Cs2NpAt6 (Fm-3m) was studied in r²SCAN+rVV10, where its electron density-of-states effective mass equals 5.9 m₀, its effective density of states at the conduction band edge at 300 K equals 3.6e+20 cm^-3, its spacing of the two lowest conduction bands in the spin channel of the CBM equals 0.00 eV, its m_h* equals 1.3 m₀, its effective hole mass for density of states calculations equals 3.5 m₀ and its VB effective density of states at 300 K equals 1.7e+20 cm^-3.